ωB97M(2)//PBE0-D3(BJ) predicts that the gas-phase reaction WCl5(OEt) → WCl5 + OEt (remark: not checked against measurements; spin-orbit coupling is treated only roughly) has a bond strength as the dissociation enthalpy at T = 298 K of 283.3 kJ mol⁻¹.
r²SCAN on r²SCAN+rVV10 geometries gives a free-standing (111) film of 5 cation layers cut from monoclinic (P21/c) ZrO2 (with 2 H2O taken up on each face per 49 Å² cell) (remark: not checked against measurements) a formation energy relative to monoclinic P21/c bulk and gas-phase H2O at 0 K of 105.9 meV per cation.
r²SCAN with HSE06 band edges predicts that Ti_Al in monoclinic ScAl7N8 (space group Cm) (ordered alloy, substitution at a 2a site surrounded by 4 nitrogen atoms on average 1.91 Å away, grown to best favour this substitution, with titanium and aluminum chemical potentials of -1.01 and -0.31 eV referenced to the pure elements) (remark: the host itself is unstable; the chemical potentials are unsure; not checked against measurements) has an E_form at the VBM (q = +1) of -2.04 eV, an E_form at the VBM (q = 0) of 1.72 eV, an E_form at the VBM (q = -1) of 6.44 eV, an E_form at the VBM (q = -2) of 11.96 eV and a formation energy for EF in the middle of the band gap of 0.63 eV.
DFT-PBEsol gives Fe_Al in tetragonal CuAl2 (space group I4/mcm) (remark: not checked against measurements) a formation energy above that of the most favorable Fe site, at the Cu-rich extreme where the formation energy of a native defect falls to zero of 0.64 eV, a formation energy above that of the most favorable Fe site, at the Al-rich extreme where the formation energy of a native defect falls to zero of 1.97 eV and a relative formation energy of Fe (most stable site = 0) at chemical potentials midway between the two limits of 1.31 eV.
r²SCAN-D4//rev-vdW-DF2 gives solid Ni(C13H14) (C13H14 has SMILES c1c[cH-]c(CCCc2ccc[cH-]2)c1) (molecular solid, space group: P21/c, formula units per primitive cell: 4) (remark: the same calculation in rev-vdW-DF2 missed its lab check on differences between like compounds) an energy of sublimation in the static-lattice approximation of 89.7 kJ mol⁻¹, an enthalpy of sublimation at 298 K, estimated as the static sublimation energy minus 2RT of 84.7 kJ mol⁻¹ and a D4 dispersion correction to the static sublimation energy of 55.7 kJ mol⁻¹.
DFT-HSE06 gives Cl_As in GaAs (charge +1, spin 1/2, about C3v symmetry, nucleus: Ga with 3 As at 2.45 to 2.46 Å, with the most spin) (remark: this charge is never the stable one) a net spin within the atom's Voronoi cell of 0.422 electrons, a s-projected spin magnetization within the atom's PAW sphere of 0.141 electrons, a spin-up minus spin-down p occupation in the atom's PAW sphere of 0.195 electrons and an atomic d spin population ρd (PAW sphere) of -0.002 electrons.
LAK on r²SCAN geometries predicts that an O atom (bonded to 1 In and 3 Zn; 3.20 Å from the defect) at an O vacancy (charge +2; the missing O was bonded to 1 In, 1 Ga and 1 Zn; nearest metals Zn at 2.4 Å, Ga at 2.7 Å, In at 2.8 Å, Zn at 3.2 Å and Zn at 3.3 Å) in amorphous In-Ga-Zn oxide (In:Ga:Zn = 5:1:6) (remark: such values missed their lab check; a learned potential made the glass; the sign means little, as η is near 1) has a ¹⁷O quadrupole coupling constant (C_Q) of -1.86 MHz.
a mean-field microkinetic model on RPBE//rev-vdW-DF2 (worse than guessing on published processes) gives the MoCl5/N2H4 thermal ALD process for Mo on Mo(110) (doses: 10 Pa for 2 s then 100 Pa for 10 s, with 5 s purges) (remark: this model missed its lab check; saturation is unsure, as dense layers rebuild the surface; etching; that may be false, as this functional puts deposition too far uphill; etching may be this functional's error) a net Mo gain per ALD cycle at a substrate temperature of 400 °C of -0.31 atoms/nm².
rev-vdW-DF2//r²SCAN+rVV10 gives a neutral Al atom on In's site in adsorbate-free InP(001) in the 2×4 mixed-dimer structure (2.77 nm² surface cell) (remark: r2SCAN+rVV10 missed its lab check) an E_seg(6→surface), negative = favourable of 1.01 eV, a segregation energy from the sixth atomic layer to the second atomic layer (a fourfold site next to one cation) (negative if favourable) of 0.33 eV, a segregation energy from the sixth atomic layer to the second atomic layer (a fourfold site next to two cations) (negative if favourable) of 0.71 eV, a segregation energy from the sixth atomic layer to the second atomic layer (a threefold site next to one cation) (negative if favourable) of 0.70 eV and a fourth-layer segregation energy, referenced to the sixth layer, negative if favourable of -0.04 eV.
DD-PBE0 on r²SCAN geometries predicts that an added Ru atom in a-In2O3 (net charge -1, Fermi energy at midgap, cell average over ground-state sites) (remark: not checked against measurements; a learned potential made the glass; charge or spin leaves the guest in some cells; an electronic state is unsure) has a solution energy referenced to the isolated Ru atom of -2.16 eV.
HSE06 (partly with r²SCAN force constants) + T-matrix and Boltzmann transport gives Li_Hf in monoclinic HfO2 (space group P21/c) (charge state -3, free-carrier scattering neglected, defect concentration 1 × 10²⁰ cm⁻³, directionally averaged) (remark: the same calculation in r2SCAN missed its lab check on dopants that give free carriers; the defect's scattering is probably a little low; the host's anharmonic force constants fit less well than usual; rough, as an atom is too loosely held to be harmonic) a lattice thermal conductivity κL at 300 K including only the force-constant perturbation of the defect of 8.36 W/(m K).
HSE06 on r²SCAN geometries gives β-phase Ga2O3 (C2/m) at a doping level of 3.2×10²¹ cm⁻³ (Tl substituting for 8.33% of the Ga atoms) (periodically repeated neutral dopants, site with 6 O neighbors and point symmetry m, r2SCAN lattice constants of the pristine host, no SOC) (remark: not checked against measurements) a valence band edge shift due to doping (lowest split component) of -0.269 eV, a spectral weight in the lowest-energy level arising from valence band edge splitting of 17 %, an energy shift upon doping of the second-lowest component of the split valence band maximum of 0.011 eV and a weight of the second-lowest split VBM level in the spectral function of 70 %.
scalar-relativistic r²SCAN gives an isolated pair of neutral Cl and As atoms (lowest electronic state found, spin-unrestricted) a net number of unpaired spins at a separation of 0.2 Å of 4, a net number of unpaired spins at a separation of 0.25 Å of 2, a net number of unpaired spins at a separation of 0.3 Å of 2, a net number of unpaired spins at a separation of 0.35 Å of 0.00, a net number of unpaired spins at a separation of 0.4 Å of 2 and a net number of unpaired spins at a separation of 0.45 Å of 4.
PBE0-D3(BJ)//ωB97X-D3(BJ) gives the gas-phase dissociative electron attachment e⁻ + Ru(C6H6)(C4H6) → Ru(C6H6)⁻ + 1,3-C4H6 (ligand: butadiene) (remark: not checked against measurements) a reaction threshold energy from thermochemistry at 0 K of 3.04 eV.
ωB97M-V//ωB97X-D3(BJ) predicts that the reactant complex for HfCl4 + cyclo[OSiH2OSiH2OSiH2] → Hf(OSiH2OSiH2OSiH2Cl)Cl3 in the gas phase (singlet; second reactant: a molecular model of a siloxane ring of three Si; surface modeled: silica) (remark: not checked against measurements) has a relative enthalpy ΔH at 298 K (isolated reactants taken as zero) of -49.9 kJ mol⁻¹.
harmonic transition-state theory on optB88-vdW//rev-vdW-DF2 gives the splitting of surface-bound MoO2 into surface-bound MoO and one oxygen adatom on the (001) face of beta-Mo2N terminated by molybdenum and nitrogen (remark: the same calculation in rev-vdW-DF2 missed its lab check on barriers) a log10 of the rate constant of the forward reaction in s⁻¹ at 200 °C of -6.1, a log10 of the rate constant of the forward reaction in s⁻¹ at 300 °C of -2.8, a log10 of the rate constant of the forward reaction in s⁻¹ at 400 °C of -0.4 and a log₁₀(k_−1/s⁻¹), reverse step, per site with θ = 1 for each reacting adsorbate, T = 300 °C of 9.7.
PBEsol + Boltzmann transport with a constant mean free path gives hexagonal SrHg2 (space group P6/mmm) (geometry optimized at the r²SCAN level) (remark: not checked against measurements; the lattice has imaginary phonons at 295 K in one or more functionals) a relative resistivity change in a transverse magnetic field (orbital effect, averaged over three axes, B times mean free path of 100 T nm) of 1.8 %, a relative resistivity change in a transverse magnetic field (orbital effect, averaged over three axes, B times mean free path of 1000 T nm) of 40 %, an orbital LMR at B × MFP = 100 T nm (mean of three axes) of 0.63 % and an orbital LMR at B × MFP = 1000 T nm (mean of three axes) of 12 %.
PBEsol on HSE06 geometries predicts that V_O–V_O in monoclinic HfZrO4 (space group Pc) (polar orthorhombic phase, Hf and Zr in alternate (001) planes, charge +1, spin 1/2, on the O site with 1 Hf and 2 Zr at a mean 2.11 Å and the O site with 2 Hf and 2 Zr at a mean 2.19 Å, about C1 symmetry, nucleus: Zr with 5 O at 2.03 to 2.29 Å, 3.93 Å from the atom with the most spin) has a quadrupolar coupling constant of ⁹¹Zr of -32.7 MHz and a net spin within the atom's Voronoi cell of 0.154 electrons.
PBE0-D3(BJ)//ωB97X-D3(BJ) gives gaseous TaClBr (name: bromochlorotantalum) (remark: not checked against measurements; a ground state's spin is unsure) a first vertical ionization energy of 8.02 eV, an AIE of 7.67 eV, a vertical electron affinity (VEA) of 1.35 eV, an AEA of 1.37 eV and a first VDE of the corresponding monoanion of 1.43 eV.
transition-state theory on PBE0-D3(BJ) predicts that the gas-phase reaction TiEtCl3 → TiHCl3 + C2H4 (remark: not checked against measurements; the saddle lies below the separated products) has a log10 of the high-pressure-limit rate constant in s⁻¹ at 200 °C of -3.6, a log10 of the high-pressure-limit rate constant in s⁻¹ at 300 °C of -0.7 and a log10 of the high-pressure-limit rate constant in s⁻¹ at 400 °C of 1.4.
r²SCAN+rVV10//rev-vdW-DF2 gives Ta(HBr)(NH)* dissociation into Ta(NH)* + HBr* on the nitrogen-terminated (10-11) surface of ε-TaN (remark: the same calculation in rev-vdW-DF2 missed its lab check) an Ea from the adsorbed reactant of 0.16 eV.
rev-vdW-DF2 gives an ordered monolayer of the amine C8H19N (R-NH2 → RNH2*, R = octyl) on Al2O3(0001) (α phase, clean surface) (2-molecule cell, 3.41 molecules/nm²) (remark: not checked against measurements) an average reaction energy per adsorbate (uncoated surface and gas as reference, negative = favourable) of -2.26 eV and an area-normalised energy of reaction between the uncoated substrate and the vapour (negative when exothermic) of -7.7 eV/nm².
RPBE gives a periodically ordered alloy containing 1 Se_Si per 16 Si lattice sites in Si (space group Fd-3m) (electrically neutral F-43m cell of Si15Se, tensile test along [111], fully relaxed apart from the imposed strain) a true axial stress σt under 1% tensile strain of 1.09 GPa, a true axial stress σt under 2.5% tensile strain of 2.77 GPa, a true axial stress σt under 5% tensile strain of 5.66 GPa, a true axial stress σt under 7.5% tensile strain of 8.38 GPa, a true axial stress σt under 10% tensile strain of 10.6 GPa and a true axial stress σt under 12.5% tensile strain of 12.2 GPa.
DFT-r2SCAN predicts that an O atom (of a hydroxyl; neighbours Ga at 1.93 Å (which has 4 O), Zn at 2.12 Å (4 O), Zn at 2.37 Å (3 O); H at 0.979 Å; 0.98 Å from the defect) at interstitial H (charge -1; as a hydroxyl; nearest metals Zn at 2.3 Å, Zn at 2.4 Å, Ga at 2.5 Å, Zn at 2.5 Å and Zn at 2.6 Å) in amorphous Ga-Zn-O with Ga:Zn = 1:5 (remark: such values missed their lab check; a learned potential made the glass; it may ionize in a larger cell; metals trap two of the electrons, and in HSE06 such forms are almost never as stable as charge +1; includes a lasting rearrangement of the glass) has a ¹⁷O quadrupole coupling constant (C_Q) of -5.13 MHz and an EFG asymmetry parameter η of 0.29.
r²SCAN on HSE06 geometries predicts that N_O–Al_Si in α-quartz SiO2 (space group P3221) (net charge 0, spin quantum number 1, approx. C1 local symmetry) (remark: such values missed their lab check; not corrected for spin contamination; values under 150 MHz may be the supercell's) has a ZFS parameter D (spin-spin only) of 49890 MHz and a spin-spin ZFS parameter abs(ESS) of 76 MHz.
optB88-vdW//rev-vdW-DF2 gives the reaction CH2N* → CH2* + N* on Si-terminated TaSi2(10-12) (remark: not checked against measurements; the surface itself rearranges) a reaction energy relative to isolated adsorbed species, without coadsorbate interactions of -0.58 eV.
r²SCAN+rVV10 gives AlN in the zinc blende structure with magnesium occupying 2.08% of the cation sites and oxygen 2.08% of the anion sites (no applied stress, one SQS realization with cell contents Al47MgN47O) a volume per cation of 20.86 Å³.
transition-state theory on ωB97M-V//r²SCAN+rVV10 predicts that the reaction O-H* + Si(nPr)(OMe)3 → O-Si(nPr)(OMe)2* + MeOH (Si(nPr)(OMe)3 = trimethoxy(propyl)silane) on amorphous WO3 with 4.1 × 10¹⁴ OH/cm² (model of W native oxide) (lateral cell area 1.46 nm², under 10 Pa of gas) (remark: r2SCAN+rVV10 missed its lab check on sticking probabilities; a higher saddle may lie on the way; an upper limit; no saddle was found; one patch of a glass that a learned potential made) has a log10 γ (γ = reaction probability per collision) at 250 °C of 0.0.
transition-state theory on rev-vdW-DF2//r²SCAN+rVV10 gives bis(acetylacetonato)dicarbonylruthenium adsorbed on AlN(0001) slab in which three of every four top aluminum atoms carry NH2 and the fourth carries NH3 (lateral cell area 1.00 nm², under 10 Pa of gas) (remark: not checked against measurements; crowded by its periodic images; the polar slab has an unscreened field) a log10(equilibrium coverage) of the molecularly adsorbed species at 250 °C, as a fraction of sites and with reactions neglected of -9.9.
HSE06 on r²SCAN geometries predicts that an In atom (bonded to 6 O; 3.64 Å from the defect) at interstitial H (charge -1; as H on metal; nearest metals In at 1.8 Å, Zn at 1.8 Å, In at 3.0 Å, Zn at 3.1 Å and Zn at 3.2 Å) in amorphous In-Ga-Zn oxide (In:Ga:Zn = 2:1:2) (remark: such values missed their lab check, which had only other elements; a learned potential made the glass; usually not the lowest form at this charge) has a C_Q (e²qQ/h) of ¹¹⁵In of 195 MHz.
PBE0-D3(BJ)//ωB97X-D3(BJ) gives Cl⁺ fragment ion production via e⁻ + BCl2Br → BClBr + Cl⁺ + 2e⁻ in the gas phase (remark: not checked against measurements) a reaction threshold energy from thermochemistry at 0 K of 17.96 eV.
DFT-r2SCAN gives cubic Laves phase Al2La (space group Fd-3m) (remark: not checked against measurements) an Al d-state weight in the summed PDOS at EF of 1 %.